{"formula": "Ta3B2", "sg": "P4/mbm", "xc": "LDA", "remark": "doubtful: it includes the strain energy of another functional's geometry", "formation energy per atom [eV per atom]": -0.69}
{"formula": "Si7 Sn1", "sg": "P4̄m2", "case": "neutral Si vacancy (site 3 of 4), supercell of 32 atoms, under silicon-rich conditions", "xc": "GGA-PBEsol", "remark": "doubtful: it includes the strain energy of another functional's geometry", "formation energy E_f [eV]": 3.46}
{"formula": "Ca2 Cr1 O8 W1", "sg": "I4̄m2", "xc": "SevenNet-0 (machine-learned potential)", "bulk modulus B_0 [GPa]": 61}
{"formula": "MgGeN2", "sg": "R-3m", "case": "neutral H interstitial, 28-atom cell, from the pure elements", "xc": "PBE+D3(BJ)", "remark": "doubtful: it includes the strain energy of another functional's geometry", "formation energy E_f [eV]": 2.68}
{"formula": "WSSe", "sg": "R3m", "case": "sheet, 1 layer", "xc": "LDA", "remark": "doubtful", "valence band maximum below the vacuum level [eV]": 6.02}
{"formula": "rock-salt YN", "sg": "Fm-3m", "case": "neutral Li interstitial, 32-atom cell, Y-rich", "xc": "AM05", "remark": "doubtful: it includes the strain energy of another functional's geometry", "formation energy E_f [eV]": 1.82}
{"formula": "C2 Mo3 N2 Ti1", "sg": "P3m1", "xc": "GGA-PBEsol", "calculated band gap [eV]": 0.00}
{"formula": "orthorhombic PtSi", "case": "(001) surface, slab thickness = 11.8 Å", "xc": "GGA-PBEsol", "mean nearest-neighbour (NN) spacing [Å]": 2.406, "extent of the slab's atomic coordinates along the surface normal [Å]": 10.80, "shortest interatomic distance [Å]": 2.366}
{"formula": "Ge2 Pt1 Ti1", "sg": "Pmc2₁", "case": "(010) surface, slab thickness = 6.5 Å", "xc": "GGA-PBE", "surface energy per unit area [J m⁻²]": 1.23}
{"formula": "Al2NP", "sg": "R3m", "case": "under +0.75% of biaxial strain in the (0001) plane (on the ordered crystal's own axes)", "xc": "GGA-PBE", "lattice parameter a [Å]": 3.507, "c lattice constant [Å]": 17.42}
{"formula": "Mo2 S4 Se2 W1", "sg": "P3m1", "xc": "PBE0", "calculated largest energy gap near the Fermi level [eV]": 1.822, "calculated energy gap between occupied and unoccupied states [eV]": 1.822}
{"formula": "Ge1 O4 Ti1", "sg": "Pmmm", "xc": "GGA-PBEsol", "lattice parameter a [Å]": 2.901, "unit-cell parameter b [Å]": 6.401, "c lattice constant [Å]": 6.407, "density [g/cm3]": 5.150, "mean nearest-neighbour (NN) spacing [Å]": 1.911, "average distance from Ge to its 6 nearest neighbors [Å]": 1.915}
{"formula": "Sn9Si3O16", "sg": "C222", "case": "neutral O vacancy (site 5 of 6), 28-atom cell, from the pure elements", "xc": "GGA-PBEsol", "formation energy E_f [eV]": 3.61}
{"formula": "As1 Co1 Li1", "sg": "P4/nmm", "case": "(100) surface, slab thickness = 7.5 Å", "xc": "GGA-PBE", "electron work function [eV]": 4.14}
{"formula": "γ-TiAl", "sg": "P4/mmm", "case": "(110) surface, slab thickness = 11.9 Å", "xc": "GGA-PBEsol", "electron work function [eV]": 4.14}
{"formula": "InPbTe2", "sg": "R-3m", "case": "Cl substituting for Te, 12.5% Cl", "xc": "MS2", "density of states within about 0.4 eV of the Fermi energy [states/eV per atom]": 0.421}
{"formula": "InBr3", "sg": "C2/m", "case": "sheet, 2 layers", "xc": "GGA-PBE", "calculated minimum direct energy gap [eV]": 2.857}
{"formula": "rutile VO2", "sg": "P42/mnm", "case": "(001) surface, 4.2 Å film", "xc": "GGA-PBE", "density of states within about 0.2 eV of the Fermi energy [states/eV per atom]": 0.299, "spin polarisation near the Fermi level [%]": 99.45, "maximum local spin moment [μB]": 0.899}
{"formula": "hexagonal close-packed Ir", "case": "Mn substitutional, 4.17% Mn substitution", "xc": "GGA-PBE", "lattice parameter a [Å]": 2.745, "c lattice constant [Å]": 4.442, "average bond length at the dopant site (12 nearest neighbors) [Å]": 2.717, "atomic volume change ΔΩ/Ω_0 [%]": -0.626}
{"formula": "L12 NbCo3", "sg": "Pm-3m", "xc": "GGA-PBEsol", "density of states within about 0.4 eV of the Fermi energy [states/eV per atom]": 1.037}
{"formula": "Co1 Ge2 Pd1", "sg": "Pmn2₁", "case": "(100) surface, slab thickness = 5.1 Å", "xc": "r²SCAN", "density of states within about 0.2 eV of the Fermi energy [states/eV per atom]": 0.626}
{"formula": "o-SiP", "case": "two-dimensional structure, 2 ML", "xc": "LAK", "conduction band minimum below the vacuum level [eV]": 3.79}
{"formula": "Ba5 S12 Sr3 Zn4", "sg": "Pm", "xc": "LDA", "remark": "doubtful: it includes the strain energy of another functional's geometry", "E_mix (ref. Sr₂ZnS₃ and Ba₂ZnS₃, both Pnma) [meV per atom]": 1.714}
{"formula": "Bi4AsTe4I", "sg": "C2/m", "case": "(010) surface, 6.5 Å film", "xc": "GGA-PBE", "remark": "doubtful: the gap is so narrow that the bands may be crossed or inverted", "calculated minimum direct energy gap [eV]": 0.088}